DFT results

At the r2SCAN on HSE06 geometries level, a magnesium–carbon defect pair (Mg_{B}–C_{N}) in zinc-blende boron nitride (charge +1, spin 1/2, about C1 symmetry, nucleus: B with 4 N at 1.53 to 1.56 Å, 1.53 Å from the atom with the most spin, mean of 2 alike) (remark: probably depends on the cell's size; in a test radical the isotropic part was over 25% off the all-electron value) shows an isotropic ¹¹B hyperfine coupling constant of -13.6 MHz and a ¹¹B anisotropic hyperfine constant b (A∥ = a + 2b) of 1.20 MHz.